Simulation summary

alpha-manganese(II) sulfate, +1.5% biaxial strain in the (100) plane; DFT-PBE; electron effective mass m*: 2.01 m₀
V3O4 [Fd-3m]; MS2 (remark: doubtful); mean atomic volume: 11 Å³ per atom
ZnBa₂TeO₆ [Fm3̄m], -2% biaxial strain in the (001) plane; BLYP; electron effective mass m*: 0.21 m₀
ordered Zr₀.₅Hf₀.₅N [P4/mmm]; DFT (LDA); mean atomic volume: 11 Å³ per atom
Sn₇C₃Ge₄ [R3m]; PET-MAD-S 1.6 (machine-learned potential); lowest zone-center optical phonon frequency (negative if imaginary): 24.77 cm⁻¹
La2In [P63/mmc]; PET-OMAD-S (machine-learned potential); formation enthalpy: -0.4 eV atom⁻¹
Ru₂Ba₃O₇ [I4/mmm]; DFT-PBEsol; spin polarisation in the vicinity of the Fermi level: -6.75 %
Sn₂Ag₃Ni₃ [Pm]; MACE-MPA-0 (machine-learned potential); lowest zone-center optical phonon frequency (negative if imaginary): 52.07 cm⁻¹
SnHfO₄ [Cmmm], -0.5% biaxial strain in the (001) plane; DFT-PBEsol; lattice parameter a: 6.752 angstrom; unit-cell parameter b: 6.801 angstrom; c: 3.210 angstrom; volumetric mass density: 8.139 g/cm³; mean nearest-neighbour distance: 2.067 angstrom; shortest Hf–neighbor distance in the first coordination shell: 2.078 angstrom
ordered Sn₀.₁₂₅Si₀.₈₇₅ [Pm], +1.5% biaxial strain in the (100) plane, other dimensions held; PET-OMat-S (machine-learned potential) (remark: without LO-TO splitting); highest phonon wavenumber at q = 0 (without LO–TO splitting): 475 cm⁻¹
GaIn2BP4 [Pm], +4.5% shear strain between [010] and [001]; DFT-PBE; strain energy: 4.182 meV atom⁻¹; τ_shear: 1.419 GPa
lithium molybdate [Fd3̄m]; DFT-PBEsol; lowest zone-center optical phonon frequency (negative if imaginary): 123.5 cm⁻¹; direction-averaged optical dielectric constant: 3.538; long-wavelength refractive index n∞ averaged over polarisation directions: 1.881; ne − no: 0.000
rhodium metal [P6₃/mmc]; DFT-PBEsol (remark: doubtful); average electron speed at the Fermi level: 4.240 10⁵ m/s
ordered W₀.₅Mo₀.₅ [R3̄m]; DFT-PBEsol; volumetric mass density: 14.57 g/cm³; mean nearest-neighbour distance: 2.700 angstrom; lattice parameter a: 2.972 angstrom; c: 12.51 angstrom; average nearest-neighbor distance at the 6-coordinate W site: 2.700 angstrom
YSc4GaN6 [Cm], on the lattice of YSc4InN6; AM05; mh* (harmonic average over directions): 0.403 m₀
HgInS [P4/mmm]; DFT (LDA) (remark: doubtful); near-Fermi-level density of states (DOS, window half-width ≈ 0.4 eV): 0.440 states/eV per atom